DFT results

According to GLLB-SC, Ga₂GeS (I4̄2d) has an effective mass of electrons of 0.08 mₑ.
At the SevenNet-0 (machine-learned potential) level, a neutral oxygen-site vacancy (V_{O}) (site 4 of 6) in O₆Sc₃Zr (P2₁/m) (40-atom cell, from the pure elements) shows a defect formation enthalpy ΔHf of 6.06 eV.